Computed values

Calculations on tetragonal B2PSb (space group P-4m2) with RPA@r²SCAN yield a ΔEf of 0.00 eV/atom.
With HSE06, we obtain for cubic Fr2KYCl6 (space group Fm-3m) (remark: doubtful: it includes the strain energy of another functional's geometry) a ΔEf of -2.29 eV/atom.
With SG4, we obtain for monoclinic ordered Ta0.5Nb0.5W0.5Mo1.5 (space group Pm) a ΔEf of -0.13 eV/atom.
With PBEsol+D3(BJ), we obtain for tetragonal BaAg2Sn2 (space group I4/mmm) a ΔEf of -0.47 eV/atom.